formula  case  theory  remark  work function [eV]
NbSe2  nanosheet, 2L, parallel orientation, Se eclipsing Se  PBE+D3(BJ)  -  5.56
VSSe  sheet, two layers, turned 180°, Se over V  DFT-LDA  doubtful  5.74
Se2Ti  nanosheet, parallel bilayer, Se-on-Ti stacking  optB88-vdW  -  5.68
S2V  nanosheet  DFT (PBEsol)  -  6.03
Te2V  nanosheet, double layer, interlayer rotation 180°, Te over a subsurface Te site  PW91  -  4.59
In2Te3  nanosheet, parallel-stacked bilayer with Te directly above non-interfacial Te  r2SCAN+D3(BJ)  -  5.36
Br2Fe  nanosheet, parallel bilayer, Br-on-Fe stacking  DFT (PBE)  -  5.10
Al2CuS4  nanosheet, parallel-stacked bilayer with S directly above non-interfacial S  PBE+D3(BJ)  doubtful  6.62
CoTe2  nanosheet, double layer, interlayer rotation 180°, Te–Te eclipsed across the interface  DFT (r2SCAN)  -  5.07
Ge2P2Te  nanosheet, parallel bilayer, P-on-Ge stacking  PBE+D3(BJ)  -  4.96
C  nanosheet  rev-vdW-DF2  doubtful  4.39
HfSTe  nanosheet, bilayer, 180° twist, S on top of Te  DFT-LDA  doubtful  4.92